DFT results

Experiment gives unstrained GeO2 (rutile, P42/mnm) a highest zone-centre phonon of 870 cm⁻¹ (B2g Raman). PBEsol predicts that rutile germanium dioxide (-2% [100] uniaxial strain) (remark: without LO-TO splitting) has a highest zone-center phonon frequency of 824 cm-1.

GFN1-xTB (tight binding) gives B4N3P [Pmm2] (remark: without LO-TO splitting) a highest zone-center phonon frequency of 1498 cm-1.

PBE predicts that AlIn5N6 [Cm] (remark: without LO-TO splitting) has a highest zone-center phonon frequency of 604 cm-1.

PBEsol predicts that CsKBrI [P4mm] (remark: without LO-TO splitting) has a highest zone-center phonon frequency of 94 cm-1.

PBEsol gives AgCuAl2 [P3m1] (remark: without LO-TO splitting) a highest zone-center phonon frequency of 336 cm-1.

GFN1-xTB (tight binding) gives Ge7C [P-43m] (remark: without LO-TO splitting) a highest zone-center phonon frequency of 311 cm-1.

PET-OMAD-S (machine-learned potential) gives Ti3AlN4 [P3m1] (remark: without LO-TO splitting) a highest zone-center phonon frequency of 667 cm-1.

PBE predicts that MgZnSe2 [R3m] (remark: without LO-TO splitting) has a highest zone-center phonon frequency of 283 cm-1.

EAM (force field) predicts that PtCoPd [P3m1] (remark: without LO-TO splitting) has a highest zone-center phonon frequency of 248 cm-1.

SevenNet-l3i5 (machine-learned potential) gives As2SiO5 [Cmc21] (remark: without LO-TO splitting) a highest zone-center phonon frequency of 965 cm-1.

PET-MAD-S 1.6 (machine-learned potential) gives Al2PAs [R3m] (+2.4% (0001) biaxial strain, out-of-plane dimension fixed) (remark: without LO-TO splitting) a highest zone-center phonon frequency of 397 cm-1.

LDA predicts that InBN2 [P-6m2] (remark: without LO-TO splitting) has a highest zone-center phonon frequency of 940 cm-1.